{"compound": "bare TiN(100) versus amorphous HfO2 with 6.7 OH per nm²", "system": "initial uptake of MoO2Cl2 after the inhibitor butanal (100 Pa; a full layer wherever it stays), precursor at 10 Pa", "method": "transition-state theory on rev-vdW-DF2//r2SCAN+rVV10 (no better than guessing on published processes)", "remark": "this method missed its lab check on sticking probabilities; first steps on ideal surfaces, not a film's selectivity; one patch of a glass that a learned potential made; the limits are for a further step that takes 1 s or no time; this approach missed its lab check on selectivity; uptake on HfO2 is rough; uptake on TiN(100) is rough", "lower bound of log10 of the TiN(100)-to-HfO2 uptake-rate ratio at 250 °C": -12.6, "lower bound of log10 of the TiN(100)-to-HfO2 uptake-rate ratio at 400 °C": -11.3, "lower bound of log10 of the TiN(100)-to-HfO2 uptake-rate ratio at 550 °C": -12.1, "upper bound of the log10 uptake-rate ratio of TiN(100) to HfO2 at 250 °C": -11.2, "upper bound of the log10 uptake-rate ratio of TiN(100) to HfO2 at 400 °C": -9.6, "upper bound of the log10 uptake-rate ratio of TiN(100) to HfO2 at 550 °C": -8.3}
{"compound": "splitting of surface-bound BO into adsorbed boron and oxygen atoms on Ru(10-15)", "method": "optB88-vdW//rev-vdW-DF2", "remark": "not checked against measurements", "ΔE of reaction with adsorbates at infinite separation [eV]": 0.54}
{"compound": "HfO2, polar orthorhombic Pca21 structure, O sublattice 3.12% vacant with no charge compensation", "system": "no applied stress, Hf32O62 model cell, single-domain crystal, axis convention: 1 the longest axis, 3 parallel to P on the fluorite-referenced branch", "method": "DFT-LDA", "remark": "not checked against measurements", "e33 piezoelectric coefficient [C/m2]": -1.76, "e31 piezoelectric coefficient [C/m2]": -1.15, "e32 piezoelectric coefficient [C/m2]": -1.35, "e15 piezoelectric coefficient [C/m2]": -0.12, "e24 piezoelectric coefficient [C/m2]": 0.73}
{"compound": "single H atom inserted into amorphous Ru50Ta50", "system": "mean across simulation boxes, uncorrected for zero-point motion", "method": "RPBE on rescaled r2SCAN geometries", "remark": "the same calculation in r2SCAN missed its lab check on diffusion barriers; for H in metallic glasses such barriers are mostly above the measured ones; a learned potential made the glass", "per-atom permeation barrier relative to gaseous H2 [eV]": 0.35, "diffusivity activation energy (Ea) [eV]": 0.50}
{"compound": "two-atom system of uncharged Be and Hg in free space", "system": "lowest-energy state found, with respect to the isolated atoms", "method": "scalar-relativistic MP2", "remark": "not checked against measurements", "interaction energy ΔE_int at 0.15 Å [eV]": 9239.5, "interaction energy ΔE_int at 0.2 Å [eV]": 5121.6, "interaction energy ΔE_int at 0.3 Å [eV]": 2090.7, "interaction energy ΔE_int at 0.35 Å [eV]": 1431.4, "interaction energy ΔE_int at 0.4 Å [eV]": 1005.1, "interaction energy ΔE_int at 0.45 Å [eV]": 724.6}
{"compound": "gas-phase dissociative ionization e⁻ + SnH2(NCMe) → SnH2 + MeCN⁺ + 2 e⁻", "system": "NCMe: acetonitrile", "method": "B2GP-PLYP-D3(BJ)//ωB97X-D3(BJ)", "remark": "not checked against measurements", "thermodynamic threshold (T = 0 K) [eV]": 12.69}
{"compound": "magnesium- and silicon-codoped wurtzite AlN, with 12.5% and 12.5% of cation sites occupied, respectively", "system": "zero external stress, single Al36Mg6Si6N48 SQS cell, concerted ferroelectric switching via layered hexagonal geometry", "method": "r2SCAN meta-GGA", "remark": "not checked against measurements", "polarization reversal barrier [meV per formula unit]": 234.9, "energy of the switched state referenced to the as-built state, dopants staying on the same sites [meV per formula unit]": -1.0, "½ΔP on switching, c-axis component [μC cm⁻²]": 134.4}
{"compound": "AuCu3-type Ga3Sc", "system": "structure optimized with r2SCAN", "method": "DFT (PBEsol)", "G/A (ballistic) across (001) [×10¹⁵ S/m²]": 0.831, "G/A (ballistic) across (110) [×10¹⁵ S/m²]": 0.830, "G/A (ballistic) across (111) [×10¹⁵ S/m²]": 0.811}
{"compound": "gaseous Ni(OMe)⁺", "system": "triplet, cation of: methoxonickel", "method": "B2GP-PLYP-D3(BJ)//ωB97X-D3(BJ)", "remark": "the singlet is spin-contaminated, so the true gap is probably about twice this", "electronic energy of the singlet state with respect to the triplet state [eV]": 0.02}
{"compound": "a free-standing (100) film of 4 cation layers cut from polar orthorhombic (Pca21) ZrO2", "system": "polar axis c, with 2 × (O replaced by 2 F) on each face per 26 Å² cell", "method": "LDA on r2SCAN+rVV10 geometries", "remark": "not checked against measurements", "γ_surf (mean of both faces, relative to the crystal and free HF and H2O at 0 K) [J/m²]": -1.16, "formation energy relative to bulk monoclinic P21/c and gas-phase HF and H2O at 0 K [meV per cation]": -425.5, "E(parent bulk) − E(monoclinic P21/c bulk) [meV per cation]": 40.1, "formation energy of the F-substituted slab from the clean slab and HF with loss of H2O, per O replaced by 2 F (negative if favourable) [eV]": -2.566, "magnitude of the vacuum potential step across the slab [eV]": 0.00}
{"compound": "α-Al2O3", "space_group": "R-3c", "system": "S on O's site, net spin 0 μB at charge +4 and 1 μB at charge +3", "method": "DD-r2SCAN", "remark": "it has rearranged away from the named sites; one charge is never the lowest (negative U); an unsure charge correction; such values missed their lab check", "structural relaxation energy of the q = +4 state from the atomic positions of the q = +3 state [eV]": 3.06, "Huang–Rhys factor on the q = +4 potential energy surface, starting from the q = +3 structure": 49, "ħω_eff, charge state q = +4, along the +4/+3 configuration coordinate [meV]": 58, "structural relaxation energy of the q = +3 state from the atomic positions of the q = +4 state [eV]": 2.40, "Huang–Rhys factor on the q = +3 potential energy surface, starting from the q = +4 structure": 54, "ħω_eff, charge state q = +3, along the +4/+3 configuration coordinate [meV]": 40}
{"compound": "scission of surface-bound CCHCHCCCO into surface-bound CCHCHCC and CO on Ir(211)", "method": "r2SCAN+rVV10//rev-vdW-DF2", "remark": "the same calculation in rev-vdW-DF2 missed its lab check", "activation energy (Ea) relative to the adsorbed reactant state [eV]": 0.37}
{"compound": "two-atom system of uncharged Rh and Os in free space", "system": "lowest state found, head-on (180° c.m. scattering), c.m. energies", "method": "scalar-relativistic ωB97M-V", "remark": "not checked against measurements", "minimum internuclear distance at a collision energy of 300 eV [angstrom]": 0.955, "minimum internuclear distance at a collision energy of 1000 eV [angstrom]": 0.729, "minimum internuclear distance at a collision energy of 3000 eV [angstrom]": 0.536}
{"compound": "gaseous Mo(NtBu)(OH)2", "system": "name: (tert-butylimido)dihydroxomolybdenum", "method": "ωB97M-V//ωB97X-D3(BJ)", "remark": "not checked against measurements; a ground state's spin is unsure", "vertical ionisation energy (VIE) [eV]": 6.93, "adiabatic ionization potential [eV]": 6.80, "vertical electron affinity [eV]": 0.23, "adiabatic electron affinity [eV]": 0.92}
{"compound": "gas-phase reaction ScCl3(AsH3) → ScCl3 + AsH3", "method": "r2SCAN-D4//PBE0-D3(BJ)", "remark": "not checked against measurements", "bond dissociation enthalpy at 298 K [kJ/mol]": 74.2}
{"compound": "the gas-phase reaction Y(SiH3)Cl2 → YCl2 + SiH3", "method": "r2SCAN-D4//PBE0-D3(BJ)", "remark": "not checked against measurements", "bond dissociation enthalpy at 298 K [kJ/mol]": 222.4}
{"compound": "saddle point of the gas-phase Si(CH3)3(OCH3) + Si(CH3)(OSiH3)3 → Si(CH3)4 + Si(OCH3)(OSiH3)3 reaction", "system": "singlet path; second reactant: a molecular model of a methyl; surface modeled: a low-k organosilicate", "method": "ωB97X-D3(BJ)", "absolute value of the imaginary frequency [cm^-1]": 216, "Si–Si distance (additional bond between the reactants) [angstrom]": 2.82, "Mayer bond index of the additional Si–Si bond between the reactant fragments": 0.14, "Hirshfeld charge of the first reactant fragment [e]": 0.10}
{"compound": "HF attack on cyclic SiF2O(SiH2O) (a molecular model of strained SiO2) in aqueous solution with cleavage of the Si–O bond at SiF2-O", "system": "3 additional explicit water molecules, 1 M etchant, associative pathway, not the lowest path found", "method": "ωB97M-V/SMD//B3LYP-D4", "remark": "this method missed its lab check; rough, as a constrained structure stands in for a saddle", "overall free-energy barrier ΔG‡ (25 °C, largest climb from the reactants or any earlier minimum) [kJ/mol]": 34.5}
{"compound": "hafnium oxide", "space_group": "Pca21, orthorhombic", "system": "carbon–tantalum complex (C_O–Ta_Hf), charge -1, at a 4-fold site of O, C1 symmetry, local vibrational mode: the only one, mainly a stretch of Ta-C", "method": "r2SCAN meta-GGA", "remark": "its lab check passed, but had no case like this", "harmonic isotopic shift Δν relative to ¹²C on ¹³C labeling of the defect's C atom [cm^-1]": -32.0}
{"compound": "an O vacancy holding one H in amorphous In-Ga-Zn oxide (In:Ga:Zn = 5:1:3)", "system": "mean over sites", "method": "r2SCAN meta-GGA", "remark": "a learned potential made the glass; not checked against measurements; the RPA puts such levels lower in energy; leaves out sites that trap nothing, so probably too deep for the whole film; some of its traps are shallow in r2SCAN, and may ionise in a larger cell", "(1−/1+) charge transition level below the CBM [eV]": -1.15, "depth of the ε(+1/-1) transition level below the CBM, after any downhill hop at each charge [eV]": -1.39}
{"compound": "amorphous In-Ga oxide (In:Ga = 1:5)", "system": "O atom (bonded to 1 In and 2 Ga; 2.74 Å from the defect) at an O vacancy (charge 0; the missing O was bonded to 3 Ga; nearest metals Ga at 1.4 Å, Ga at 1.5 Å, Ga at 2.3 Å, Ga at 2.7 Å and Ga at 3.4 Å)", "method": "LAK on r2SCAN geometries", "remark": "such values missed their lab check; a learned potential made the glass; includes a lasting rearrangement of the glass", "NQCC C_Q for ¹⁷O [MHz]": 4.99}
{"compound": "GaN:Be (layered hexagonal, planarity enforced, Be = 12.5% of cations, compensating V_N = 4.17% of N sites)", "system": "cell and ions relaxed to zero stress, single Ga42Be6N46 SQS cell", "method": "DFT (PBEsol)", "remark": "not checked against measurements", "lattice parameter a [angstrom]": 3.283, "unit-cell dimension along the c axis [angstrom]": 4.679}
{"compound": "one In atom on free-standing pristine monolayer InSe", "system": "where it lands", "method": "r2SCAN+rVV10", "remark": "this method missed its lab check", "vertical distance from the sheet midplane [angstrom]": 4.72}
{"compound": "Si(100)-(2×1) bearing one H and one OH per dimer, with the OH groups lined up along one side of the row", "system": "etch step (*Si)2(*SiH)Si(OH) + H2O(g) → (*Si)2Si(OH)2 + *SiH2 (H2O breaking the Si-Si dimer bond), 1.18 nm² surface cell", "method": "RPBE//r2SCAN+rVV10", "remark": "r2SCAN+rVV10 missed its lab check on barriers", "ΔE‡ relative to the adsorbed state [eV]": 1.72, "transition-state energy relative to the separated reactants [eV]": 1.41, "reverse barrier [eV]": 1.70}